First-principles data

formula & space group & system & functional & remark & result & observed \\
\hline
Al$_{4}$Se$_{3}$S & No. 156 & - & PBE+D3(BJ) & - & hole mass (harmonic mean over directions) 0.463 m_e & - \\
rutile TiO2 & P42/mnm & - & r²SCAN & - & hole mass (harmonic mean over directions) 2.591 m_e & TiO2 (anatase, I41/amd): hole mass 0.8 m_e \\
In2GaAlAs2P2 & Pmm2 & +4.5% shear strain between [100] and [010] & DFT-LDA & - & hole mass (harmonic mean over directions) 0.125 m_e; energy relative to the unstrained cell 3.761 meV/atom; shear stress 1.141 GPa & - \\
ScLiAg$_{2}$Cl$_{6}$ & No. 225 & external pressure of 6 GPa & TASK & - & hole mass (harmonic mean over directions) 1.194 m_e & - \\
NiPt$_{3}$Ti$_{4}$Ge$_{4}$ & No. 160 & +1.5% biaxial strain parallel to (0001) & GGA-PBEsol & - & hole mass (harmonic mean over directions) 0.709 m_e; energy relative to the unstrained cell 6.651 meV/atom; mean in-plane stress, positive in tension 4.329 GPa & - \\
Zr$_{2}$PbBaO$_{6}$ & No. 38 & - & GGA-PBEsol & - & hole mass (harmonic mean over directions) 0.829 m_e & - \\
TiHf$_{3}$Se$_{8}$ & - & nanosheet & GLLB-SC & - & hole mass (harmonic mean over directions) 0.195 m_e & - \\
ZrLa$_{2}$BaO$_{6}$ & No. 14 & -3% [010] uniaxial strain & GGA-PBEsol & doubtful & hole mass (harmonic mean over directions) 3.008 m_e & - \\
AlIn$_{3}$N$_{4}$ & No. 7 & - & GGA-PBE & - & hole mass (harmonic mean over directions) 0.261 m_e & - \\
CdZn3S4 & P3m1 & -2.4% uniaxial strain along [1-100] & r²SCAN & - & hole mass (harmonic mean over directions) 0.554 m_e; energy relative to the unstrained cell 2.995 meV/atom; uniaxial stress, positive in tension -1.883 GPa & - \\
thallium tetrafluoroaluminate & No. 140 & -0.75% biaxial strain parallel to (110) & GGA-PBEsol & doubtful & hole mass (harmonic mean over directions) 1.268 m_e & - \\
Li2VNbO6 & R3 & on the lattice of Li2TaNbO6 & GGA-PBEsol & - & hole mass (harmonic mean over directions) 2.393 m_e & - \\
zinc metastannate & No. 161 & - & PW91 & doubtful & hole mass (harmonic mean over directions) 2.429 m_e & - \\
defect chalcopyrite cadmium gallium selenide & - & -0.5% biaxial strain parallel to (001) & revTPSS & - & hole mass (harmonic mean over directions) 0.322 m_e & - \\
moschelite (mercurous iodide) & No. 139 & - & vdW-DF-cx & - & hole mass (harmonic mean over directions) 0.558 m_e & - \\
NbTaK$_{2}$O$_{6}$ & No. 123 & external pressure of 2 GPa & rev-vdW-DF2 & doubtful & hole mass (harmonic mean over directions) 1.536 m_e & - \\
BiAuSSe & No. 160 & external pressure of 3 GPa & rSCAN & - & hole mass (harmonic mean over directions) 0.553 m_e & - \\
hafnium germanate & No. 125 & - & SCAN & doubtful & hole mass (harmonic mean over directions) 3.040 m_e & - \\
GeSi$_{4}$ & No. 12 & +2% [010] uniaxial strain & GFN1-xTB (tight binding) & - & hole mass (harmonic mean over directions) 0.277 m_e; energy relative to the unstrained cell 3.134 meV/atom; uniaxial stress, positive in tension 2.212 GPa & - \\
Al$_{3}$GaO$_{6}$ & No. 146 & lattice parameters set to ScAl$_{3}$O$_{6}$ values & GGA-PBE & - & hole mass (harmonic mean over directions) 1.847 m_e & - \\
CuPb$_{2}$TeO$_{6}$ & No. 87 & biaxially strained by +2% in the (001) plane, cell otherwise fixed & r2SCAN+rVV10 & - & hole mass (harmonic mean over directions) 1.402 m_e; largest spin moment on one atom 0.686 μB; energy relative to the unstrained cell 10.95 meV/atom; mean in-plane stress, positive in tension 6.492 GPa & - \\
GeSiO$_{4}$ & No. 4 & -2.4% biaxial strain parallel to (100) & GGA-PBE & - & hole mass (harmonic mean over directions) 2.736 m_e; energy relative to the unstrained cell 3.349 meV/atom; mean in-plane stress, positive in tension -1.271 GPa & - \\
InSbI$_{6}$ & No. 146 & - & vdW-DF-cx & - & hole mass (harmonic mean over directions) 1.053 m_e & - \\
GeBi$_{2}$Sb$_{2}$I$_{2}$ & No. 166 & - & r2SCAN+rVV10 & doubtful: the gap is so narrow that the bands may be inverted & hole mass (harmonic mean over directions) 0.037 m_e & - \\
ZrHf$_{3}$O$_{8}$ & No. 115 & +1.2% biaxial strain parallel to (001) & GGA-PBE & doubtful & hole mass (harmonic mean over directions) 1.488 m_e & - \\
chalcopyrite NaPN$_{2}$ & - & -1.6% biaxial strain parallel to (001) & GGA-PBEsol & doubtful & hole mass (harmonic mean over directions) 1.944 m_e & - \\
ZnMg$_{3}$S$_{3}$Se & No. 25 & -1% biaxial strain parallel to (001) & GGA-PBEsol & doubtful & hole mass (harmonic mean over directions) 0.894 m_e & - \\
TiHfPb$_{2}$O$_{6}$ & No. 25 & -0.8% biaxial strain parallel to (001) & MS2 & doubtful & hole mass (harmonic mean over directions) 0.528 m_e & - \\
AlSc$_{2}$YN$_{4}$ & No. 139 & - & GGA-PBEsol & doubtful: the gap is so narrow that the bands may be inverted & hole mass (harmonic mean over directions) 0.373 m_e & - \\
ZnSn$_{2}$MgO$_{4}$ & No. 129 & external pressure of 1 GPa & PBE+D3(BJ) & - & hole mass (harmonic mean over directions) 0.684 m_e & - \\
Pb3ZrTi2O9 & P4mm & - & GGA-PBE & - & hole mass (harmonic mean over directions) 0.622 m_e & - \\
Zn$_{2}$CdMgO$_{4}$ & No. 1 & - & r²SCAN & - & hole mass (harmonic mean over directions) 0.782 m_e; energy relative to the Amm2 order -6.237 meV/atom & - \\